We ran PET-OMAD-S (machine-learned potential) on C49 HfSi₂ (space group Cmcm) (remark: without LO-TO splitting) and found that its highest-frequency Γ mode without LO–TO splitting is 438 1/cm.